DFT results

Compound & Symmetry & Case & Method & Computed band-gap energy [eV] \\
\hline
K2TiRuC6 & Fm-3m & lattice parameters set to K2TiRuO6 values & DFT (PBEsol) & 0.00 \\
CdSiN2 & I-42d & - & M06-HF & 9.44 \\